DFT results

Task: estimate the r²SCAN+rVV10 result for a single Hf adatom on bare CoSi2(111), ending in a Si-Co-Si trilayer.
Answer: closest Co separation at the diffusion saddle point (lowest-barrier hop) 2.24 Å, transition-state height above the clean surface's topmost atom, for the lowest-barrier hop 1.41 Å, Bader charge at the transition state for the most favourable hop 1.26 e and adatom spin moment magnitude (Hirshfeld) at the lowest-barrier hopping saddle point 0.00 Bohr magnetons

Q: What does PBEsol give for a single Ru adatom on Ta(110) with Co in a quarter of its top layer (remark: the adatom is metastable, as it's lower once it enters or rearranges the surface; it's partly embedded in the top layer; the added element's arrangement is assumed)?
A: The distance to the closest Co atom at the energetically most favorable site is 2.27 Å, the zad − z_top(clean) at the lowest-energy site is 0.61 Å, the net atomic charge from Bader analysis at the most stable site is -1.00 e and the abs(ms) of the adatom from Hirshfeld partitioning, lowest-energy adsorption site is 0.00 Bohr magnetons.